Relaxed structures from a DFT study of Al on Zn's site next to interstitial H in ZnTe (F-43m)

They can include metastable forms, forms that only their symmetry keeps from distorting, and reference structures, such as a clean host or a free molecule. Many lattices were held, and may come from another functional. Learned potentials proposed many of the starting structures, and made any amorphous part.

A supercell with the defect (1 Al, 1 H, 32 Te and 31 Zn atoms), relaxed in r2SCAN:
65
Lattice="0 0 12.2279 0 12.2279 0 -12.2279 0 0" pbc="T T T"
Al -5.654 5.655 0.459
H -4.726 4.727 1.387
Te -10.713 1.519 1.536
Te -4.598 1.535 1.516
Te -1.535 4.598 1.516
Te -10.714 7.663 1.516
Te -7.664 10.714 1.516
Te -1.519 10.713 1.536
Te -7.782 4.531 1.583
Te -4.531 7.783 1.582
Zn -3.072 0.021 3.042
Zn -0.021 3.072 3.041
Zn -9.18 0.008 3.067
Zn -6.131 3.059 3.054
Zn -3.06 6.131 3.054
Zn -9.243 6.167 3.088
Zn -6.167 9.243 3.088
Zn -0.008 9.179 3.067
Te -7.637 1.503 4.611
Te -1.533 1.533 4.58
Te -10.713 4.578 4.595
Te -4.597 4.597 4.579
Te -7.649 7.649 4.589
Te -1.503 7.637 4.61
Te -10.696 10.696 4.597
Te -4.578 10.713 4.595
Zn -0.007 0.007 6.107
Zn -9.18 3.047 6.106
Zn -3.072 3.072 6.093
Zn -12.2 6.122 6.142
Zn -6.116 6.116 6.11
Zn -9.176 9.175 6.133
Zn -3.047 9.18 6.106
Zn -6.122 12.199 6.142
Te -10.696 1.517 7.645
Te -4.578 1.519 7.629
Te -7.664 4.598 7.628
Te -1.519 4.578 7.629
Te -4.598 7.664 7.628
Te -1.517 10.696 7.645
Te -10.656 7.627 7.686
Te -7.627 10.655 7.686
Zn -6.167 3.026 9.098
Zn -3.026 6.167 9.098
Zn -3.047 0.008 9.162
Zn -0.008 3.047 9.162
Zn -12.208 9.176 9.166
Zn -9.176 12.208 9.166
Zn -9.091 6.15 9.251
Zn -6.15 9.091 9.251
Te -4.531 4.531 10.559
Te -7.649 1.525 10.692
Te -1.503 1.503 10.704
Te -10.714 4.598 10.678
Te -1.525 7.649 10.692
Te -10.656 10.656 10.715
Te -4.598 10.714 10.678
Te -7.467 7.467 10.875
Zn -6.116 0.003 12.225
Zn -9.243 3.026 12.175
Zn -3.06 3.06 12.211
Zn -0.004 6.116 12.225
Zn -9.091 9.091 12.191
Zn -3.026 9.243 12.174
Zn -12.2 12.2 12.22

A supercell with the defect (1 Al, 1 H, 32 Te and 31 Zn atoms), relaxed in HSE06:
65
Lattice="0 0 12.2279 0 12.2279 0 -12.2279 0 0" pbc="T T T"
Zn -6.115 0 -0.001
Zn 0 6.114 -0.001
Al -5.643 5.643 0.471
H -4.712 4.715 1.401
Te -10.713 1.522 1.534
Te -4.6 1.538 1.514
Te -1.539 4.6 1.513
Te -10.713 7.666 1.515
Te -7.666 10.713 1.515
Te -1.522 10.713 1.534
Te -7.777 4.54 1.574
Te -4.54 7.777 1.574
Zn -3.074 0.023 3.039
Zn -0.023 3.075 3.039
Zn -9.181 0.009 3.066
Zn -6.133 3.062 3.051
Zn -3.063 6.133 3.051
Zn -9.239 6.17 3.087
Zn -6.17 9.239 3.087
Zn -0.009 9.181 3.066
Te -7.637 1.505 4.609
Te -1.535 1.535 4.578
Te -10.713 4.58 4.591
Te -4.6 4.6 4.575
Te -7.649 7.649 4.591
Te -1.505 7.637 4.608
Te -10.697 10.697 4.596
Te -4.58 10.713 4.591
Zn -0.008 0.008 6.106
Zn -9.181 3.047 6.105
Zn -3.074 3.075 6.091
Zn -12.199 6.124 6.143
Zn -6.115 6.114 6.114
Zn -9.176 9.176 6.135
Zn -3.047 9.181 6.105
Zn -6.124 12.198 6.143
Te -10.697 1.517 7.644
Te -4.58 1.522 7.629
Te -7.666 4.599 7.628
Te -1.522 4.58 7.629
Te -4.599 7.666 7.628
Te -1.517 10.697 7.644
Te -10.653 7.626 7.688
Te -7.626 10.653 7.689
Zn -6.17 3.027 9.102
Zn -3.027 6.17 9.102
Zn -3.048 0.009 9.16
Zn -0.009 3.048 9.161
Zn -12.206 9.176 9.165
Zn -9.176 12.207 9.166
Zn -9.083 6.154 9.259
Zn -6.154 9.083 9.259
Te -4.54 4.54 10.565
Te -7.649 1.522 10.692
Te -1.506 1.505 10.704
Te -10.713 4.599 10.675
Te -1.522 7.649 10.692
Te -10.653 10.653 10.716
Te -4.599 10.713 10.675
Te -7.452 7.452 10.89
Zn -9.239 3.027 12.172
Zn -3.063 3.063 12.209
Zn -9.083 9.083 12.187
Zn -3.027 9.239 12.171
Zn -12.199 12.199 12.218

A supercell with the defect (1 Al, 1 H, 32 Te and 31 Zn atoms), relaxed in PBEsol:
65
Lattice="0 0 12.2279 0 12.2279 0 -12.2279 0 0" pbc="T T T"
Al -5.663 5.665 0.45
H -4.716 4.725 1.394
Te -10.716 1.518 1.536
Te -4.6 1.54 1.514
Te -1.541 4.6 1.514
Te -10.714 7.663 1.517
Te -7.664 10.714 1.517
Te -1.518 10.716 1.536
Te -7.791 4.524 1.59
Te -4.523 7.791 1.59
Zn -3.075 0.025 3.039
Zn -0.025 3.075 3.039
Zn -9.182 0.008 3.068
Zn -6.131 3.062 3.051
Zn -3.063 6.13 3.051
Zn -9.245 6.165 3.091
Zn -6.166 9.245 3.091
Zn -0.009 9.182 3.068
Te -7.637 1.504 4.609
Te -1.534 1.534 4.58
Te -10.716 4.577 4.596
Te -4.6 4.599 4.574
Te -7.65 7.65 4.59
Te -1.505 7.637 4.609
Te -10.696 10.695 4.599
Te -4.578 10.716 4.596
Zn -0.007 0.007 6.106
Zn -9.182 3.045 6.105
Zn -3.075 3.074 6.089
Zn -12.199 6.125 6.142
Zn -6.117 6.117 6.111
Zn -9.175 9.174 6.136
Zn -3.045 9.182 6.105
Zn -6.125 12.199 6.143
Te -10.696 1.514 7.646
Te -4.578 1.518 7.626
Te -7.664 4.597 7.627
Te -1.518 4.578 7.626
Te -4.597 7.664 7.627
Te -1.514 10.696 7.646
Te -10.653 7.625 7.688
Te -7.625 10.653 7.689
Zn -6.165 3.023 9.097
Zn -3.023 6.165 9.097
Zn -3.045 0.008 9.16
Zn -0.009 3.045 9.16
Zn -12.206 9.175 9.167
Zn -9.175 12.206 9.167
Zn -9.089 6.147 9.252
Zn -6.147 9.089 9.252
Te -4.524 4.524 10.55
Te -7.65 1.524 10.692
Te -1.505 1.505 10.705
Te -10.714 4.596 10.678
Te -1.524 7.65 10.692
Te -10.653 10.653 10.717
Te -4.597 10.714 10.678
Te -7.46 7.46 10.881
Zn -6.117 0.003 12.225
Zn -9.244 3.023 12.177
Zn -3.064 3.063 12.211
Zn -0.003 6.117 12.225
Zn -9.089 9.089 12.195
Zn -3.023 9.245 12.176
Zn -12.2 12.2 12.217

A supercell with the defect (1 Al, 1 H, 32 Te and 31 Zn atoms), relaxed in RPBE:
65
Lattice="0 0 12.2279 0 12.2279 0 -12.2279 0 0" pbc="T T T"
Zn -6.114 0.004 0
Zn -0.004 6.114 0
Al -5.66 5.66 0.454
H -4.724 4.725 1.389
Te -10.715 1.522 1.537
Te -4.601 1.545 1.512
Te -1.545 4.602 1.512
Te -10.718 7.67 1.512
Te -7.671 10.718 1.512
Te -1.522 10.715 1.537
Te -7.793 4.539 1.575
Te -4.539 7.794 1.574
Zn -3.077 0.029 3.036
Zn -6.145 3.064 3.049
Zn -0.029 3.078 3.036
Zn -3.066 6.145 3.048
Zn -9.183 0.012 3.071
Zn -9.248 6.175 3.087
Zn -6.175 9.249 3.087
Zn -0.012 9.183 3.071
Te -7.632 1.499 4.615
Te -1.534 1.534 4.579
Te -10.715 4.576 4.592
Te -4.601 4.601 4.569
Te -7.648 7.649 4.589
Te -1.499 7.632 4.615
Te -10.695 10.694 4.601
Te -4.577 10.715 4.592
Zn -0.007 0.008 6.106
Zn -9.183 3.043 6.102
Zn -3.077 3.077 6.085
Zn -6.114 6.114 6.11
Zn -9.173 9.173 6.137
Zn -3.043 9.183 6.102
Zn -12.19 6.121 6.152
Zn -6.121 12.189 6.152
Te -10.695 1.513 7.647
Te -4.577 1.522 7.627
Te -7.671 4.602 7.623
Te -1.522 4.577 7.627
Te -4.602 7.671 7.623
Te -1.513 10.695 7.647
Te -10.642 7.622 7.699
Te -7.622 10.642 7.699
Zn -6.175 3.026 9.093
Zn -3.026 6.175 9.093
Zn -3.043 0.012 9.158
Zn -0.012 3.043 9.159
Zn -12.205 9.174 9.168
Zn -9.173 12.205 9.168
Zn -9.071 6.154 9.271
Zn -6.154 9.071 9.271
Te -4.539 4.539 10.548
Te -7.649 1.525 10.693
Te -1.499 1.499 10.709
Te -10.718 4.602 10.671
Te -1.524 7.649 10.693
Te -10.642 10.642 10.72
Te -4.602 10.718 10.671
Te -7.422 7.422 10.92
Zn -9.248 3.026 12.167
Zn -3.066 3.065 12.197
Zn -9.071 9.071 12.188
Zn -3.026 9.249 12.166
Zn -12.19 12.19 12.22
